## Fe₃CrHf₄ (P4/mmm)
WC results
D(E) averaged from about 0.2 eV below to about 0.2 eV above EF: 0.641 states/eV per atom
spin polarisation in the vicinity of the Fermi level: -44.19 %
maximum site-projected spin moment: 1.380 μB

## In₂AsPS₆ (Pmmm)
optPBE-vdW results
ΔHf: -0.3 eV per atom